Task: estimate the r2SCAN+rVV10 result for perovskite BaTiO₃:Y,Al (3 Y_Ba + 3 Al_Ti per 8 f.u.) (space group P1, single quasi-random configuration, relaxed stress-free cell) (remark: not checked against measurements).
Answer: ⟨Al–X⟩ bond length 1.945 Å, minimum Al bond distance d_min 1.899 Å, ECN of Al 6, maximum Al displacement from the ideal position 0.06 Å and maximum O displacement from the ideal position 0.40 Å